Calculated properties

Ga1 Pt1 Ti1 [P63/mmc], no spin by DFT-r2SCAN => B_0 178 GPa
Cl2 F4 Ga1 Sc1 [P1], no spin by r²SCAN+U => B_0 49 GPa
YCl3 [P63/m] by DFT-r2SCAN => B_0 31 GPa
Li1 Rh1 Si1 [Pnma] by DFT-r2SCAN => B_0 114 GPa